formula, symmetry, system, theory, shortest nitrogen-silicon distance [Å], shortest nitrogen-iridium distance [Å], d(N–V_Ir) with the vacancy at the nearest ideal Ir site [Å]
IrSi, Pnma, "V_Ir–N complex, N next to 3 Si and 1 Ir", r²SCAN, 1.77, 2.19, 1.23